At the r2SCAN level, Ti₄GaC₂O in #187 shows a formation energy of -1.44 eV per atom.

At the PBEsol level, Hf₆Al₂C in #225 shows a formation energy of -0.35 eV per atom.

According to PET-OMat-S (machine-learned potential), CuTiN₂ in #62 has a formation energy of -0.59 eV per atom.

At the r2SCAN level, Cu₆Sn in #166 shows a formation energy of 0.06 eV per atom.

According to rev-vdW-DF2, Ag₂BiSbS₂Cl₄ in #38 has a formation energy of -0.70 eV per atom.

According to optPBE-vdW, C₆H₆S₆ in #14 (remark: doubtful: it includes the strain energy of another functional's geometry) has a formation energy of 0.04 eV per atom.

According to r2SCAN, PbHgSe2 in Pnma has a formation energy of -0.42 eV per atom.

According to HSE06, Sc₅SeO₄ in #166 has a formation energy of -2.58 eV per atom.